CdMgSi₂P₄ (space group I4̄), Bi-on-Cd substitution, 1 of 4 replaced; optPBE-vdW; energy of substitution 2.3 eV
Cd2ZnSe3 (space group Cmc21); DFT (PBEsol); mean atomic volume 26 Å3/atom
In7GaSe8, sheet; DFT-LDA (remark: doubtful); E_vac − E_VBM 6.0 eV
Mg₂CaPAs (space group P3m1); HSE06 hybrid DFT; calculated maximum gap around the Fermi energy 2.029 eV; calculated E_LUMO − E_HOMO 2.029 eV
TaW3MoN5 (space group P3m1), neutral O interstitial, 40-atom cell, from the pure elements; r²SCAN+D3(BJ)-ATM; ΔE_f 3.8 eV
intermetallic AgIn₄ (001) surface (space group I4/m), 9.8 Å thin film; HISS (remark: doubtful: the cells may differ in a second way, such as a distortion that only some of them made, so their differences needn't come from the stated change); electron work function 4.1 eV
intermetallic CaZnGa₃ (100) surface (space group I4̄m2), 8.3 Å thin film; HSE12 (remark: doubtful: it includes the strain energy of another functional's geometry); surface energy σ 0.9 J m⁻²
Mg₂Pb₂SnS₅ (magnesium lead tin sulfide) (space group R3̄m), (112̄0) surface plane, 3.9 Å thin film; DFT (PBEsol); electron affinity χ 3.1 eV
intermetallic Mg₈Au₃Sn₂ (space group Cmmm); DFT (PBEsol); mean density of states in a window of roughly ±0.4 eV centred on E_F 0.314 states/eV per atom
intermetallic LaCu₃Ga₄ (space group P4/mmm), neutral Cu on the Ga site, vs. pure elements, 32 atoms/cell; HSE06 hybrid DFT (remark: doubtful: it includes the strain energy of another functional's geometry); ΔE_f 0.7 eV
intermetallic MgHfZr₆ (space group P4/mmm), neutral Mg on the Zr site (next to 4 Hf and 8 Zr), vs. pure elements, 32 atoms/cell; r2SCAN meta-GGA; ΔE_f 0.3 eV
intermetallic ZrAuAl (space group F4̄3m); MACE-MPA-0 (machine-learned potential); bulk modulus K 105 GPa
GaHgSbTe (space group R3m); PET-OMAD-S (machine-learned potential); formation energy -0.1 eV atom⁻¹
ZnCdSeTe (space group I2₁2₁2₁), neutral Se-site vacancy (site 1 of 2), vs. pure elements, 32 atoms/cell; r2SCAN meta-GGA; ΔE_f 3.3 eV
BaScAs (space group P4/nmm), (101) surface, 4.0 Å film; HSE06 hybrid DFT; calculated E_gap 0.0 eV
RhNiP (space group P-62m), (10-10) surface, 5.1 Å film; optB88-vdW; mean density of states in a window of roughly ±0.2 eV centred on E_F 0.769 states/eV per atom
Rb₂Hg₂SnI₄ (rubidium mercury tin iodide) (space group I4/mmm), (101) surface plane, 18.8 Å thin film; DFT (PBEsol); electron affinity χ 4.1 eV
SrMg5P4 (space group P-3m1), (11-20) surface, 4.2 Å film; r²SCAN+D3(BJ)-ATM; electron affinity χ 2.7 eV
CdZn₂S₃ (cadmium zinc sulfide) (space group R3m), (112̄0) surface plane, 5.8 Å thin film; r²SCAN+D4; E_vac − E_VBM 6.3 eV
intermetallic Hf₂AgZn₂ (space group P4/mbm), neutral Hf-site vacancy, vs. pure elements, 30 atoms/cell; r2SCAN meta-GGA; ΔE_f 2.9 eV
La₂Pt₃GaSi₄ (lanthanum platinum gallium silicide) (space group P4̄m2), neutral Si-site vacancy (site 2 of 3), periodic cell with 30 atoms; HSE06 hybrid DFT; mean density of states in a window of roughly ±0.4 eV centred on E_F 0.307 states/eV per atom
RhAu2Zn3 (space group P4/mmm), neutral Au-on-Rh antisite, 24-atom cell; TASK; mean density of states in a window of roughly ±0.4 eV centred on E_F 0.257 states/eV per atom
intermetallic PtAu₃ (space group Pmmm), neutral Pt on the Au site (next to 8 Au and 4 Pt), periodic cell with 32 atoms; v2-sregTM; mean density of states in a window of roughly ±0.4 eV centred on E_F 0.459 states/eV per atom
intermetallic Ni₄Cu₃Al (100) surface (space group I4/mmm), 7.2 Å thin film; r2SCAN meta-GGA; surface energy σ 2.2 J m⁻²
FeMgCs₂C₆N₆ (space group Fm3̄m), B-on-C substitution, 1 of 12 replaced; HSE06 hybrid DFT; unit-cell edge length a 10.48 angstrom; avg. dopant–NN distance 1.263 angstrom; ΔV_atom/V_atom 1.523 %
Sc₃Se (scandium selenide) (space group Pnma), La-on-Sc substitution (14-fold site), 1 of 24 replaced; HSE06 hybrid DFT; energy of substitution 0.5 eV
Ti₂CGe (space group R3̄m), W-on-Ti substitution, 1 of 14 replaced; MS-PBEl; mean density of states in a window of roughly ±0.4 eV centred on E_F 0.536 states/eV per atom
Sn₃Ge₅C₂ (010) surface (space group Imm2), 7.7 Å thin film; HSE06 hybrid DFT (remark: doubtful: it includes the strain energy of another functional's geometry); surface energy σ 0.8 J m⁻²
La2C2O (space group C2/c), (010) surface, 6.4 Å film; r2SCAN meta-GGA; electron work function 2.0 eV
intermetallic CrNi₄ (110) surface (space group I4/m), 11.7 Å thin film; DFT (PBEsol); surface energy σ 3.0 J m⁻²
W₃Ta₃Si₂Ge (space group P6̄2m); r2SCAN meta-GGA; mean density of states in a window of roughly ±0.4 eV centred on E_F 0.347 states/eV per atom; mixing enthalpy with respect to P6̄2m TaWSi and P6̄2m TaWGe 51.29 meV per atom
K₆MnTe₄ (potassium manganese telluride) (space group P6₃mc), Fe-on-Mn substitution, 1 of 4 replaced; DFT-LDA; cell spin magnetic moment 19 μ_B; largest local magnetic moment (spin contribution) 4.048 μ_B